Calculated properties

Task: estimate the r²SCAN result for vacancy-assisted Fe migration in Sc-Al compound ScAl in Pm-3m (on Al's site, paired with a vacancy of Al) (remark: not checked against measurements).
Answer: vacancy–solute binding energy, positive for attraction 0.00 eV